Computed values

According to DFT (r2SCAN), an O atom (neighbours Zn at 1.93 Å (which has 4 O), Zn at 1.94 Å (4 O), Zn at 1.96 Å (4 O), Zn at 2.05 Å (5 O); 2.56 Å from the defect) at an O vacancy (charge 0; the missing O was bonded to 1 Ga and 3 Zn; nearest metals Ga at 1.4 Å, Zn at 1.6 Å, Zn at 2.2 Å, Zn at 2.3 Å and Zn at 3.2 Å) in amorphous gallium-zinc oxide (1:2 Ga:Zn) (remark: such values missed their lab check; a learned potential made the glass) has a ¹⁷O quadrupolar coupling constant C_Q of -1.49 MHz and an EFG asymmetry parameter η of 0.64. According to HSE06 on r2SCAN geometries, an O atom (bonded to 1 In and 2 Zn; 2.69 Å from the defect) at interstitial H (charge -1; as H on metal; nearest metals Zn at 1.7 Å, In at 2.2 Å, In at 2.4 Å, Zn at 3.1 Å and In at 3.1 Å) in amorphous In-Zn oxide (In:Zn = 5:1) (remark: such values missed their lab check; a learned potential made the glass; usually not the lowest form at this charge; includes a lasting rearrangement of the glass) has a ¹⁷O quadrupolar coupling constant C_Q of 3.39 MHz. According to LAK on r2SCAN geometries, an O atom (bonded to 2 In and 2 Zn; 3.05 Å from the defect) at interstitial H (charge +1; as a hydroxyl; nearest metals Zn at 2.3 Å, Zn at 2.4 Å, Zn at 2.6 Å, Zn at 2.6 Å and Zn at 2.6 Å) in amorphous indium-zinc oxide (1:2 In:Zn) (remark: such values missed their lab check; a learned potential made the glass) has a ¹⁷O quadrupolar coupling constant C_Q of 5.11 MHz. According to LAK on r2SCAN geometries, an O atom (bonded to 1 In, 2 Ga and 1 Zn; to 1 In, 1 Ga and 1 Zn without the defect; 3.15 Å from the defect) at interstitial H (charge -1; as H on metal; nearest metals Zn at 1.6 Å, Ga at 1.8 Å, In at 3.1 Å, In at 3.3 Å and In at 3.3 Å) in a-InGaZnO (In:Ga:Zn = 3:1:1) (remark: such values missed their lab check; a learned potential made the glass; usually not the lowest form at this charge) has a ¹⁷O quadrupolar coupling constant C_Q of -1.47 MHz. At the LAK on r2SCAN geometries level, an O atom (bonded to 1 In and 3 Zn; 3.44 Å from the defect) at an O vacancy (charge 0; the missing O was bonded to 4 Zn; nearest metals Zn at 1.6 Å, Zn at 1.9 Å, Zn at 1.9 Å, Zn at 3.0 Å and In at 3.6 Å) in a-InGaZnO (In:Ga:Zn = 1:1:4) (remark: such values missed their lab check; a learned potential made the glass; the sign means little, as η is near 1) shows a ¹⁷O quadrupolar coupling constant C_Q of 2.53 MHz. According to HSE06 on r2SCAN geometries, an O atom (bonded to 3 In; 2.69 Å from the defect) at interstitial H (charge -1; as a hydroxyl; nearest metals In at 2.6 Å, In at 2.7 Å, In at 2.8 Å, In at 3.5 Å and In at 3.6 Å) in amorphous In2O3 (remark: such values missed their lab check; a learned potential made the glass; the structure isn't a minimum in HSE06; it may ionize in a larger cell; metals trap two of the electrons, and in HSE06 such forms are almost never as stable as charge +1; includes a lasting rearrangement of the glass) has a ¹⁷O quadrupolar coupling constant C_Q of 5.76 MHz. According to LAK on r2SCAN geometries, an O atom (bonded to 1 In, 1 Ga and 1 Zn; 3.23 Å from the defect) at an O vacancy holding one H (charge +1; as H on metal; the missing O was bonded to 2 In and 1 Ga; nearest metals Ga at 1.7 Å, In at 2.2 Å, In at 2.3 Å, Ga at 3.0 Å and Zn at 3.1 Å) in a-InGaZnO4 at a low density of 4.75 g/cm³ (remark: such values missed their lab check; a learned potential made the glass) has a ¹⁷O quadrupolar coupling constant C_Q of 3.48 MHz. At the DFT (r2SCAN) level, an O atom (bonded to 3 Ga; 3.28 Å from the defect) at an O vacancy (charge 0; the missing O was bonded to 3 Ga; nearest metals Ga at 1.5 Å, Ga at 1.5 Å, Ga at 2.0 Å, Ga at 3.2 Å and Zn at 3.3 Å) in amorphous gallium-zinc oxide (5:1 Ga:Zn) (remark: such values missed their lab check; a learned potential made the glass) shows a ¹⁷O quadrupolar coupling constant C_Q of 5.06 MHz and an EFG asymmetry parameter η of 0.57. At the DFT (r2SCAN) level, an O atom (bonded to 1 In and 2 Ga at 1.84 to 2.23 Å) in amorphous indium-gallium oxide (1:1 In:Ga) (quenched sample no. 7, free of defects) (remark: such values missed their lab check; a learned potential made the glass) shows a ¹⁷O quadrupolar coupling constant C_Q of 4.96 MHz and an EFG asymmetry parameter η of 0.30. At the DFT (r2SCAN) level, an O atom (bonded to 2 In and 2 Zn at 1.93 to 2.28 Å) in a-InGaZnO (In:Ga:Zn = 5:1:3) (quenched sample no. 5, free of defects) (remark: such values missed their lab check; a learned potential made the glass) shows a ¹⁷O quadrupolar coupling constant C_Q of 4.20 MHz and an EFG asymmetry parameter η of 0.73. At the HSE06 on r2SCAN geometries level, an O atom (bonded to 3 Ga; 2.89 Å from the defect) at interstitial H (charge +1; as a hydroxyl; nearest metals Ga at 2.3 Å, Ga at 2.5 Å, Ga at 2.6 Å, In at 2.8 Å and In at 2.9 Å) in amorphous indium-gallium oxide (1:2 In:Ga) (remark: such values missed their lab check; a learned potential made the glass) shows a ¹⁷O quadrupolar coupling constant C_Q of 5.92 MHz. According to HSE06 on r2SCAN geometries, an O atom (bonded to 1 In and 2 Ga; 3.77 Å from the defect) at an O vacancy (charge +2; the missing O was bonded to 1 In and 2 Ga; nearest metals Ga at 2.0 Å, In at 2.4 Å, Ga at 3.0 Å, Ga at 3.1 Å and Ga at 3.2 Å) in amorphous In-Ga-Zn oxide (In:Ga:Zn = 1:2:1) (remark: such values missed their lab check; a learned potential made the glass) has a ¹⁷O quadrupolar coupling constant C_Q of 4.44 MHz. At the LAK on r2SCAN geometries level, an O atom (bonded to 1 Ga and 2 Zn; to 1 Ga and 3 Zn without the defect; 3.05 Å from the defect) at an O vacancy holding one H (charge -1; as H on metal; the missing O was bonded to 2 Ga and 2 Zn; nearest metals Ga at 1.6 Å, Ga at 2.1 Å, Zn at 2.4 Å, Zn at 3.3 Å and Zn at 3.4 Å) in amorphous gallium-zinc oxide (2:1 Ga:Zn) (remark: such values missed their lab check; a learned potential made the glass; metals trap two of the electrons; includes a lasting rearrangement of the glass) shows a ¹⁷O quadrupolar coupling constant C_Q of 3.75 MHz. According to HSE06 on r2SCAN geometries, an O atom (bonded to 3 Ga at 1.84 to 2.02 Å) in amorphous Ga2O3 (quenched sample no. 5, free of defects) (remark: such values missed their lab check; a learned potential made the glass) has a ¹⁷O quadrupolar coupling constant C_Q of 5.99 MHz. At the DFT (r2SCAN) level, an O atom (bonded to 4 In; 3.63 Å from the defect) at interstitial H (charge -1; as H on metal; nearest metals Ga at 1.6 Å, Ga at 2.9 Å, In at 3.0 Å, Zn at 3.5 Å and Ga at 3.5 Å) in a-InGaZnO (In:Ga:Zn = 3:2:1) (remark: such values missed their lab check; a learned potential made the glass; usually not the lowest form at this charge) shows a ¹⁷O quadrupolar coupling constant C_Q of 3.18 MHz and an EFG asymmetry parameter η of 0.82. According to DFT (r2SCAN), an O atom (bonded to 2 In and 1 Ga; 3.99 Å from the defect) at interstitial H (charge -1; as a hydroxyl; nearest metals Ga at 2.3 Å, Zn at 2.6 Å, In at 2.7 Å, Ga at 2.8 Å and In at 2.8 Å) in a-InGaZnO (In:Ga:Zn = 3:1:2) (remark: such values missed their lab check; a learned potential made the glass; it may ionize in a larger cell; metals trap two of the electrons, and in HSE06 such forms are almost never as stable as charge +1) has a ¹⁷O quadrupolar coupling constant C_Q of 4.01 MHz and an EFG asymmetry parameter η of 0.44. According to DFT (r2SCAN), an O atom (bonded to 3 In and 1 Ga at 1.90 to 2.29 Å) in a-InGaZnO (In:Ga:Zn = 10:1:1) (quenched sample no. 5, free of defects) (remark: such values missed their lab check; a learned potential made the glass) has a ¹⁷O quadrupolar coupling constant C_Q of -1.61 MHz and an EFG asymmetry parameter η of 0.78. According to HSE06 on r2SCAN geometries, an O atom (bonded to 2 In and 1 Ga at 1.83 to 2.17 Å) in a-InGaZnO (In:Ga:Zn = 2:3:1) (quenched sample no. 5, free of defects) (remark: such values missed their lab check; a learned potential made the glass) has a ¹⁷O quadrupolar coupling constant C_Q of 5.58 MHz. According to HSE06 on r2SCAN geometries, an O atom (bonded to 3 In and 1 Zn; 2.94 Å from the defect) at an O vacancy holding one H (charge -1; as H on metal; the missing O was bonded to 1 In, 1 Ga and 2 Zn; nearest metals Zn at 1.6 Å, Ga at 1.7 Å, Zn at 2.0 Å, In at 2.6 Å and Zn at 3.2 Å) in a-InGaZnO (In:Ga:Zn = 4:2:3) (remark: such values missed their lab check; a learned potential made the glass; it may ionize in a larger cell; metals trap two of the electrons, and in HSE06 such forms are almost never as stable as charge +1) has a ¹⁷O quadrupolar coupling constant C_Q of 2.39 MHz. At the LAK on r2SCAN geometries level, an O atom (bonded to 1 In and 2 Ga; 3.20 Å from the defect) at interstitial H (charge +1; as a hydroxyl; nearest metals Ga at 2.4 Å, Ga at 2.5 Å, Ga at 2.9 Å, In at 3.0 Å and Ga at 3.1 Å) in amorphous indium-gallium oxide (1:5 In:Ga) (remark: such values missed their lab check; a learned potential made the glass; includes a lasting rearrangement of the glass) shows a ¹⁷O quadrupolar coupling constant C_Q of 3.63 MHz. At the DFT (r2SCAN) level, an O atom (bonded to 1 In, 1 Ga and 1 Zn; 3.22 Å from the defect) at an O vacancy holding one H (charge +1; as H on metal; the missing O was bonded to 1 In, 1 Ga and 1 Zn; nearest metals Ga at 1.9 Å, In at 2.1 Å, Zn at 2.2 Å, Ga at 3.5 Å and Zn at 3.6 Å) in amorphous In-Ga-Zn oxide (In:Ga:Zn = 1:4:1) (remark: such values missed their lab check; a learned potential made the glass) shows a ¹⁷O quadrupolar coupling constant C_Q of 5.08 MHz and an EFG asymmetry parameter η of 0.68. At the DFT (r2SCAN) level, an O atom (bonded to 1 In and 2 Ga; 2.79 Å from the defect) at interstitial H (charge -1; as a hydroxyl; nearest metals Ga at 2.3 Å, Ga at 2.5 Å, Ga at 2.6 Å, Zn at 2.6 Å and In at 2.6 Å) in a-InGaZnO (In:Ga:Zn = 2:1:2) (remark: such values missed their lab check; a learned potential made the glass; metals trap two of the electrons, and in HSE06 such forms are almost never as stable as charge +1; includes a lasting rearrangement of the glass) shows a ¹⁷O quadrupolar coupling constant C_Q of 5.68 MHz and an EFG asymmetry parameter η of 0.23. According to DFT (r2SCAN), an O atom (bonded to 3 In and 1 Zn; 2.74 Å from the defect) at interstitial H (charge -1; as a hydroxyl; nearest metals Zn at 2.6 Å, In at 2.7 Å, Ga at 2.8 Å, In at 2.9 Å and In at 2.9 Å) in a-InGaZnO (In:Ga:Zn = 5:1:6) (remark: such values missed their lab check; a learned potential made the glass; it may ionize in a larger cell; metals trap two of the electrons, and in HSE06 such forms are almost never as stable as charge +1) has a ¹⁷O quadrupolar coupling constant C_Q of -3.24 MHz and an EFG asymmetry parameter η of 0.55. At the LAK on r2SCAN geometries level, an O atom (bonded to 2 In, 1 Ga and 1 Zn; 3.03 Å from the defect) at an O vacancy holding one H (charge -1; as H on metal; the missing O was bonded to 1 In, 1 Ga and 1 Zn; nearest metals Ga at 1.5 Å, In at 1.8 Å, Zn at 2.1 Å, In at 3.6 Å and In at 3.6 Å) in a-InGaZnO (In:Ga:Zn = 2:1:1) (remark: such values missed their lab check; a learned potential made the glass; it may ionize in a larger cell; metals trap two of the electrons, and in HSE06 such forms are almost never as stable as charge +1) shows a ¹⁷O quadrupolar coupling constant C_Q of -0.51 MHz.